DFT results

N on O's site in amorphous InGaZnO4 (cooled at 270 K/ps), mean over sites by HISS (remark: a learned potential made the glass; not checked against measurements, and a related check on crystals missed) -> (+1/−1) defect level below the bottom of the conduction band 1.29 eV, (+1/−1) defect level above the top of the valence band 2.07 eV